Calculated properties

Task: estimate the HISS result for Hf substituting for Al (Hf_Al) in chalcopyrite AlCuTe2 (25% Hf) (remark: doubtful).
Answer: calculated widest DOS gap near the Fermi level EF 0.988 eV
Experimentally, undoped AlCuTe2 (I-42d) has a band gap of 2.06 eV.

Task: estimate the DFT (PBEsol) result for monoclinic NbTaY6O14 (C2/m, No. 12).
Answer: calculated widest DOS gap near the Fermi level EF 3.041 eV and calculated HOMO-LUMO gap 3.041 eV

Q: What does DD-r²SCANH give for Ruddlesden–Popper Ti2Sr3O7?
A: The calculated widest DOS gap near the Fermi level EF is 4.063 eV and the calculated HOMO-LUMO gap is 4.063 eV.
In the lab, it shows a band gap of 3.2 eV (layered perovskite).

Q: What does hybrid DFT (HSE06) give for rhombohedral AgNa2SbBr6 (R3, No. 146)?
A: The calculated widest DOS gap near the Fermi level EF is 2.741 eV and the calculated HOMO-LUMO gap is 2.741 eV.

Q: What does hybrid DFT (HSE06) give for a neutral vacancy on the Al sublattice (V_Al) in tetragonal Al2AgLiSe4 (I-42m, No. 121) (40-atom cell)?
A: The calculated widest DOS gap near the Fermi level EF is 2.002 eV, the calculated HOMO-LUMO gap is 0.076 eV, the M_tot per cell is 3 Bohr magnetons and the maximum local spin moment is 0.274 Bohr magnetons.

Q: What does LC-ωPBE give for a neutral As-on-Sb antisite defect (As_Sb) (site 2 of 2) in trigonal ordered AlAs0.75Sb0.25 (P3m1, No. 156) (64-atom cell)?
A: The calculated widest DOS gap near the Fermi level EF is 5.786 eV and the calculated HOMO-LUMO gap is 5.786 eV.

Q: What does DFT (r2SCAN) give for a neutral Zn vacancy (site 3 of 4) in Zn4SeTe3 (P3m1) (32-atom cell)?
A: The calculated widest DOS gap near the Fermi level EF is 1.154 eV and the calculated HOMO-LUMO gap is 0.000 eV.

Task: estimate the MS0 result for Br substituting for Te (Br_Te) (site 1 of 5) in rhombohedral Zn3HgCdTe5 (R3m, No. 160) (1 in 20).
Answer: calculated widest DOS gap near the Fermi level EF 0.249 eV and calculated HOMO-LUMO gap 0.000 eV

Task: estimate the BEEF-vdW result for Se substituting for Br (Se_Br) in trigonal Sn3Br2I4 (P-3m1, No. 164) (12.5% Se).
Answer: calculated widest DOS gap near the Fermi level EF 1.688 eV and calculated HOMO-LUMO gap 0.000 eV

Task: estimate the hybrid DFT (HSE06) result for cubic GaRhVTi (F-43m, No. 216).
Answer: calculated widest DOS gap near the Fermi level EF 0.806 eV, calculated HOMO-LUMO gap 0.806 eV and maximum local spin moment 2.469 Bohr magnetons

Q: What does hybrid DFT (HSE06) give for neutral interstitial Al (Al_i) in orthorhombic AlIn2P3 (C222, No. 21) (24-atom cell)?
A: The calculated widest DOS gap near the Fermi level EF is 0.506 eV and the calculated HOMO-LUMO gap is 0.000 eV.

Q: What does hybrid DFT (HSE06) give for Co substituting for Ta (Co_Ta) in cubic perovskite TaKO3 (1 in 8) (remark: doubtful: the moment doesn't fit the electron count, so bands are partly filled on this k-mesh)?
A: The calculated widest DOS gap near the Fermi level EF is 0.531 eV, the calculated HOMO-LUMO gap is 0.000 eV, the M_tot per cell is 3.5 Bohr magnetons and the maximum local spin moment is 2.267 Bohr magnetons.
Experiment gives TaKO3 (Pm-3m) a band gap of 3.5 eV (n-type).